Simulation summary

* diamond cubic Si, Li-Au pair (Li_{i}–Au_{Si}), charge +1, spin 3/2, about C3v symmetry, nucleus: Si with 3 Si at 2.35 to 2.38 Å, 1 Au at 2.47 Å and 1 Li at 2.77 Å, 2.47 Å from the atom with the most spin, mean of 3 alike: r²SCAN on HSE06 geometries (remark: the ground state is unsure) integrated spin magnetization in the atom's Voronoi volume 0.251 electrons
* monoclinic HfO2 [P21/c], Os atom occupying a Hf lattice site, charge +1, spin 3/2, about C1 symmetry, nucleus: Hf with 7 O at 2.03 to 2.33 Å, 3.37 Å from the atom with the most spin: DD-PBE0 on HSE06 geometries integrated spin magnetization in the atom's Voronoi volume 0.006 electrons
* ordered Hf0.5Zr0.5O2 [Pc], Y-Sc pair (Y_{Zr}–Sc_{Hf}), polar orthorhombic phase, Hf and Zr in alternate (001) planes, charge -1, spin 1/2, about C1 symmetry, nucleus: Hf with 7 O at 2.04 to 2.22 Å, 2.17 Å from the atom with the most spin: DD-PBE0 on HSE06 geometries (remark: this charge is never the stable one) integrated spin magnetization in the atom's Voronoi volume -0.016 electrons
* cubic GaAs, Ga-Ga pair (Ga_{As}–Ga_{As}), charge 0, spin 1, about Cs symmetry, nucleus: Ga with 3 As at 2.44 to 2.52 Å and 1 Ga at 2.56 Å, 2.56 Å from the atom with the most spin, mean of 2 alike: r²SCAN on HSE06 geometries (remark: the ground state is unsure) integrated spin magnetization in the atom's Voronoi volume 0.027 electrons
* 3C-GaP, Pt atom occupying a Ga lattice site, charge -2, spin 1/2, about Cs symmetry, nucleus: P with 3 Ga at 2.31 to 2.32 Å and 1 Pt at 2.33 Å, 2.33 Å from the atom with the most spin: HSE06 integrated spin magnetization in the atom's Voronoi volume 0.022 electrons, integrated s spin density inside the atomic PAW sphere -0.001 electrons, site-projected net spin of p character (PAW sphere) 0.003 electrons, d-orbital spin population in the atom's PAW sphere 0.004 electrons
* 3C-SiC [F-43m], B on C's site next to a vacancy of C, 3C polytype, charge 0, spin 1/2, about Cs symmetry, nucleus: Si with 3 C at 1.86 to 1.91 Å, 3.19 Å from the atom with the most spin, mean of 2 alike: HSE06 integrated spin magnetization in the atom's Voronoi volume 0.147 electrons, integrated s spin density inside the atomic PAW sphere 0.013 electrons, site-projected net spin of p character (PAW sphere) 0.044 electrons, d-orbital spin population in the atom's PAW sphere 0.007 electrons
* baddeleyite (ZrO2), F-F pair (F_{i}–F_{O}), charge -1, spin 1/2, on the O site with 3 Zr at a mean 2.09 Å, about C1 symmetry, nucleus: F with 3 Zr at 2.19 to 2.34 Å, 1 F at 2.27 Å and 1 O at 2.39 Å, part of the defect, 2.31 Å from the atom with the most spin: PBEsol on HSE06 geometries integrated spin magnetization in the atom's Voronoi volume 0.013 electrons
* hexagonal La2O3 [P-3m1], Zr atom occupying a La lattice site, charge 0, spin 1/2, about Cs symmetry, nucleus: La with 7 O at 2.36 to 2.69 Å, 4.02 Å from the atom with the most spin, mean of 2 alike: HSE06 (remark: this charge is never the stable one) integrated spin magnetization in the atom's Voronoi volume 0.005 electrons, d-orbital spin population in the atom's PAW sphere 0.003 electrons, f-projected spin magnetization within the atom's PAW sphere 0.001 electrons
* sapphire (Al2O3), Mn atom occupying an Al lattice site, charge 0, spin 2, about C1 symmetry, nucleus: Mn with 6 O at 1.88 to 2.08 Å, part of the defect and with the most spin: HSE06 integrated spin magnetization in the atom's Voronoi volume 3.729 electrons, integrated s spin density inside the atomic PAW sphere 0.016 electrons, site-projected net spin of p character (PAW sphere) 0.030 electrons, d-orbital spin population in the atom's PAW sphere 3.675 electrons
* rutile SnO2, Zn atom occupying a Sn lattice site, charge -1, spin 1/2, about Cs symmetry, nucleus: Sn with 6 O at 2.06 to 2.07 Å, 4.8 Å from the atom with the most spin, mean of 2 alike: r²SCAN on HSE06 geometries integrated spin magnetization in the atom's Voronoi volume 0.000 electrons
* hafnon (HfSiO4), Y-P pair (Y_{Hf}–P_{Si}), charge +1, spin 1/2, about Cs symmetry, nucleus: P with 4 O at 1.53 to 1.54 Å, part of the defect, 5.28 Å from the atom with the most spin: PBEsol on HSE06 geometries integrated spin magnetization in the atom's Voronoi volume 0.000 electrons